Computed values

PBEsol on HSE06 geometries run on 4H-silicon carbide [P6₃mc, no. 186], vanadium-on-Si substitution paired with a Ge-on-Si substitution, 4H polytype, charge 0, spin 1/2, on the hexagonal site of Si and the quasi-cubic site of Si, about Cs symmetry, nucleus: Si with 4 C at 1.87 to 1.89 Å, 3.05 Å from the atom with the most spin, mean of 2 alike finished: local spin population from Voronoi analysis = 0.009 electrons